Computed values

[r2SCAN on r2SCAN+rVV10 geometries] amorphous HfO2 bearing 6.7 OH groups per square nanometer, reacted HCHO (turned into CH3O2 (with OH from the slab, on Hf)), surface concentration Γ = 0.84 nm⁻² (remark: one small patch, and a learned potential made the glass; other products may be lower): vacuum level (VL) shift due to the adsorbate, referenced to the adsorbate-free surface = 0.36 eV
[GGA-PBEsol] cubic Ag (Fm-3m), impurity-diffusion jump of one manganese atom into a neighboring silver vacancy, d = 2.9 Å, Δ(x, y, z) = (0, 0.5, 0.5) in fractional coordinates (remark: not checked against measurements): saddle-point energy relative to the initial state = 0.65 eV
[r²SCAN] a-Ga2O3, Ga atom (bonded to 4 O; 2.76 Å from the defect) at an O vacancy holding two H (charge +2; as one H on metal and a hydroxyl; the missing O was bonded to 3 Ga; nearest metals Ga at 1.8 Å, Ga at 1.9 Å, Ga at 2.2 Å, Ga at 2.8 Å and Ga at 2.9 Å) (remark: not checked against measurements; a learned potential made the glass; without the cell's charged background, about 0.2 eV higher per unit of positive charge; with the core hole its sign may differ): initial-state Ga 1s core-level shift (CLS) from the mean Ga binding energy in the defect-free film = 0.50 eV, initial-state gallium 1s core-electron binding energy minus that of the same atom without the defect = 0.05 eV
[DD-r2SCAN] zinc-blende SiGe, substitutional palladium impurity at the silicon site, chemically ordered alloy, total spin moment of 1 μ_B in the -1 charge state and 0 μ_B in the -2 charge state (remark: the spin is unsure; such values missed their lab check): emission bandwidth at 0 K for hole capture by a center of charge -2 = 0.10 eV
[r²SCAN] Mg-doped zinc-blende ZnO (58.3% of cations replaced), σ = 0, single SQS configuration, Mg28Zn20O48 (remark: not checked against measurements): lattice constant a = 4.556 Å
[GGA-PBEsol] (001) SrTiO3/LaAlO3 perovskite SL, repeated bilayers of 2 and 2 cation planes, free of stress, P4bm symmetry, pseudocubic axes chosen so that a ≤ b (remark: not checked against measurements; its symmetry isn't settled): a = 3.820 Å, unit cell parameter b = 3.820 Å, unit-cell edge length c = 3.869 Å, unit-cell volume per formula unit (V/Z) = 56.47 Å^3, mean interoctahedral B–X–B bond angle = 170.8 degrees
[harmonic transition-state theory on optB88-vdW//rev-vdW-DF2] splitting of an adsorbed C2H2 molecule into 2 CH adspecies on Ni/Si-terminated NiSi(111) (remark: the same calculation in rev-vdW-DF2 missed its lab check on barriers): log10 of the forward rate coefficient in s⁻¹ at 200 °C = -4.5, log10 of the forward rate coefficient in s⁻¹ at 300 °C = -1.4, log10 of the forward rate coefficient in s⁻¹ at 400 °C = 0.8, log10 of the backward rate constant in site⁻¹ s⁻¹ at 300 °C and unit coverages = -0.5, reactive sticking coefficient at 300 °C (log10) = 0.0
[HSE] rhombohedral ZnInGaO4 (R3m), substitutional strontium impurity at the gallium site (remark: not checked against measurements): FWHM at 300 K of the luminescence from electron capture by a centre of charge 0 = 0.58 eV
[GGA-PBEsol] Zr-substituted polar orthorhombic HfO2 (25% of cation sites) with plane-by-plane dopant filling of adjacent cation planes normal to the Pca2_1 c axis, mechanically free, Hf24Zr8O64 cell, homogeneous polarization reversal along the pathway through the tetragonal polymorph (remark: not checked against measurements): activation barrier for ferroelectric switching = 69.1 meV per formula unit, ΔE(reversed − initial), same dopant site occupancy = 0.0 meV per formula unit, half the switched polarization along c = 54.4 μC cm⁻²
[transition-state theory on optB88-vdW//r2SCAN+rVV10] amorphous SiO2 surface bearing 4.1 OH groups per nm², reaction O-H* + AlMe2(OiPr) → O-AlMe(OiPr)* + CH4 (AlMe2(OiPr) = isopropoxodimethylaluminium) at a full inhibitor layer of acetic acid (bound by AcOH + OH* → C2H3O2* + H2O; 3.4 per nm²), 1.45 nm² supercell, gas pressure 10 Pa (remark: not checked against measurements; an unconfirmed saddle; one patch of a glass that a learned potential made; the slab has a lower form; with estimated vibrations): log10[k(250 °C)/s⁻¹] for the adsorbed precursor state reacting = 2.8
[r²SCAN] amorphous In-Zn oxide (In:Zn = 1:2), Zn atom (bonded to 4 O; 2.55 Å from the defect) at interstitial H (charge +1; as a hydroxyl; nearest metals Zn at 2.4 Å, Zn at 2.6 Å, Zn at 2.6 Å, In at 2.7 Å and In at 2.8 Å) (remark: such values missed their lab check; a learned potential made the glass): C_Q(⁶⁷Zn) = 15.0 MHz, EFG tensor asymmetry = 0.55
[HSE06 on r2SCAN geometries] amorphous In-Ga-Zn-O (In:Ga:Zn = 5:1:3), O atom (of a hydroxyl; neighbours Zn at 2.09 Å (which has 4 O), Zn at 2.10 Å (4 O), In at 2.21 Å (5 O); H at 0.983 Å; 0.98 Å from the defect) at an O vacancy holding two H (charge +2; as one H on metal and a hydroxyl; the missing O was bonded to 3 In and 1 Ga; nearest metals Ga at 1.8 Å, In at 2.3 Å, In at 2.3 Å, In at 2.3 Å and In at 3.5 Å) (remark: such values missed their lab check; a learned potential made the glass): ¹⁷O quadrupolar coupling constant C_Q = -5.25 MHz, EFG tensor asymmetry = 0.73